Calculated properties

Formula; Symmetry; Functional; Remark; Mixing energy relative to Ge₃Si₂ and Sn₃Si₂ in the Imm2 structure [meV per atom]
SnGe₂Si₂; P1; GFN1-xTB (tight binding); -; -117.3
Sn₃Ge₃Si₄; Imm2; DFT-LDA; doubtful: it includes the strain energy of another functional's geometry; 18.75